L12 ScAl3 (space group Pm-3m), Al migration by the vacancy mechanism, path: the easiest
functional: r2SCAN on a learned potential's paths
activation energy for migration: 1.04 eV

tetragonal strontium titanate, interstitial tantalum (Ta$_{\mathrm{i}}$) diffusion, +5 charge state
functional: r2SCAN
three-dimensional migration energy: 3.54 eV

Y2O3 (space group Ia-3), Ca migration by the vacancy mechanism, bixbyite, on Y's site, paired with a vacancy of Y, charge -4
functional: HSE06
remark: The guest and the vacancy have formal charges of one sign, so they may repel, and be kept together only by the definition
three-dimensional migration energy: 2.65 eV
highest saddle-point energy for solute jumps: 2.19 eV

zinc-blende gallium antimonide, interstitial potassium (K$_{\mathrm{i}}$) diffusion, +1 charge state
functional: RPA+ on r2SCAN's orbitals
three-dimensional diffusion barrier: 1.48 eV

Y3Al5O12 (space group Ia-3d), Cl migration by the vacancy mechanism, garnet, on O's site, paired with a vacancy of O, charge +3
functional: HSE06
three-dimensional migration energy: 2.38 eV
highest saddle-point energy for solute jumps: 1.86 eV

zinc-blende indium phosphide, interstitial chlorine (Cl$_{\mathrm{i}}$) diffusion, -1 charge state
functional: r2SCAN
three-dimensional migration energy: 0.90 eV

zinc-blende ZnSe, vacancy-assisted diffusion of substitutional lithium on zinc sites, -3 charge state
functional: RPA+ on HSE06's orbitals
remark: The guest and the vacancy have formal charges of one sign, so they may repel, and be kept together only by the definition; this method missed its lab check
three-dimensional diffusion barrier: 1.18 eV

wurtzite zinc oxide, vacancy-assisted diffusion of substitutional gallium on zinc sites, -1 charge state
functional: RPA+ on HSE06's orbitals
remark: this method missed its lab check
migration barrier in the (0 0 1) plane: 1.55 eV

hexagonal lanthanum oxide, interstitial cobalt (Co$_{\mathrm{i}}$) diffusion, neutral, unpaired electrons: 1
functional: r2SCAN
migration barrier in the (0 0 1) plane: 0.59 eV
upper limit of the migration energy for three-dimensional diffusion: 0.65 eV

Al2O3 (space group C2/m), P migration by the interstitial mechanism, θ-phase, charge -1
functional: HSE06
remark: The lowest form's or the saddle's largest moves, in the smaller cell and then in HSE06, add up to over 0.8 Å, so HSE06's value is less sure
ΔE$_{m}$ ([0 1 0] direction): 0.61 eV

zinc-blende gallium phosphide, interstitial bromine (Br$_{\mathrm{i}}$) diffusion, +1 charge state
functional: r2SCAN
remark: not checked against measurements
three-dimensional diffusion barrier: 1.06 eV

Bi$_{2}$SrO$_{6}$ (space group P$\bar{3}$1m, #162), interstitial oxygen (O$_{\mathrm{i}}$) diffusion, path: the easiest
functional: r2SCAN on a learned potential's paths
activation energy for migration: 1.41 eV

hexagonal boron nitride, interstitial hydrogen (H$_{\mathrm{i}}$) diffusion, -1 charge state
functional: RPA+ on r2SCAN's orbitals
remark: this method missed its lab check
migration barrier in the (0 0 1) plane: 0.44 eV

zinc-blende gallium arsenide, interstitial chromium (Cr$_{\mathrm{i}}$) diffusion, +1 charge state, unpaired electrons: 5
functional: RPA+ on HSE06's orbitals
three-dimensional diffusion barrier: 0.49 eV

bixbyite indium oxide, interstitial aluminum (Al$_{\mathrm{i}}$) diffusion, +3 charge state
functional: r2SCAN
remark: this method missed its lab check
three-dimensional diffusion barrier: 1.59 eV

cuprite cuprous oxide, interstitial nitrogen (N$_{\mathrm{i}}$) diffusion, -1 charge state
functional: RPA+ on HSE06's orbitals
remark: At the lowest form the closed shell isn't the lowest electronic state; In HSE06 the form with 2 unpaired electrons is 0.26 eV lower, and its own barrier is 1.32 eV; this method missed its lab check
three-dimensional diffusion barrier: 1.33 eV

wurtzite gallium nitride, vacancy-assisted diffusion of substitutional phosphorus on nitrogen sites, +1 charge state
functional: r2SCAN
remark: this method missed its lab check
three-dimensional diffusion barrier: 4.38 eV

α-quartz germanium dioxide, interstitial carbon (C$_{\mathrm{i}}$) diffusion, neutral
functional: RPA+ on r2SCAN's orbitals
remark: this method missed its lab check
barrier height for migration in the [0 0 1] direction: 2.99 eV

SiGe, Cu migration by the interstitial mechanism, ordered zinc-blende, charge 0, unpaired electrons: 1
functional: HSE06
remark: At the lowest form or the saddle a carrier is only weakly bound, and spreads over much of the supercell; The lowest form's or the saddle's largest moves, in the smaller cell and then in HSE06, add up to over 0.8 Å, so HSE06's value is less sure
three-dimensional diffusion barrier: 0.38 eV

monoclinic hafnium oxide, interstitial arsenic (As$_{\mathrm{i}}$) diffusion, +3 charge state
functional: RPA+ on HSE06's orbitals
remark: this method missed its lab check
barrier height for migration in the [1 0 1] direction: 3.47 eV

3C-silicon carbide, interstitial vanadium diffusion, +2 charge state, unpaired electrons: 3
functional: r2SCAN
remark: If the spin changes on the way, to 1 unpaired electrons, the barrier in r2SCAN could be as low as 2.49 eV; If the spin changes on the way, to 1 unpaired electrons, the barrier in HSE06 could be as low as 2.58 eV; this method missed its lab check
three-dimensional diffusion barrier: 2.89 eV

wurtzite beryllium oxide, interstitial palladium (Pd$_{\mathrm{i}}$) diffusion, neutral
functional: r2SCAN
migration barrier in the (0 0 1) plane: 0.60 eV
upper limit of the migration energy for three-dimensional diffusion: 1.17 eV

wurtzite aluminum nitride, interstitial silicon (Si$_{\mathrm{i}}$) diffusion, +4 charge state
functional: RPA+ on HSE06's orbitals
remark: r2SCAN's barrier changed by +0.40 eV from the smaller supercell to the larger, so it may not be converged in the cell's size; r2SCAN's value in the smaller cell, where this and the later corrections are taken, differs from the larger cell's by 0.41 eV; this method missed its lab check
migration barrier in the (0 0 1) plane: 3.03 eV

monoclinic zirconia, vacancy-assisted diffusion of substitutional nitrogen on oxygen sites, +1 charge state
functional: r2SCAN
migration barrier in the (1 0 0) plane: 2.10 eV
highest saddle-point energy for solute jumps: 2.02 eV
upper limit of the migration energy for three-dimensional diffusion: 2.20 eV